Computed values

Ti4Ge2C3 [P-3m1]
functional: DFT-r2SCAN
calculated density: 5.51 g cm⁻³
energy above the lowest-energy combination of other phases: 125 meV/atom
cohesive energy of the solid: 6.21 eV per atom
density of states at the Fermi level: 0.30 per eV per atom

AgIn3P2Te2 [P-4m2]
functional: r2SCAN+rVV10
calculated density: 5.47 g cm⁻³
energy above the lowest-energy combination of other phases: 25 meV/atom
cohesive energy of the solid: 3.22 eV per atom

TaW2B3 [Cmcm]
functional: DFT-r2SCAN
mean atomic volume: 11 Å3/atom

ErNiGe3 [Cmmm]
functional: DFT-r2SCAN
calculated density: 8.41 g cm⁻³
energy above the lowest-energy combination of other phases: -9 meV/atom
density of states at the Fermi level: 0.25 per eV per atom

Ge3Sb2O9 [P63/m]
functional: HSEsol
computed lowest direct bandgap: 4.87 eV
computed fundamental gap including spin–orbit effects: 4.54 eV
calculated density: 4.83 g cm⁻³
energy above the lowest-energy combination of other phases: 36 meV/atom

Zn2Be2Se3S [Pmn21]
functional: DFT-r2SCAN
energy above the lowest-energy combination of other phases: 42 meV/atom

Sc3IrS6 [Fdd2]
functional: r2SCAN+rVV10
calculated density: 4.34 g cm⁻³
energy above the lowest-energy combination of other phases: 79 meV/atom
cohesive energy of the solid: 5.58 eV per atom

FeCo2P3 [Pnma]
functional: DFT-r2SCAN
heat of formation: -0.5 eV per atom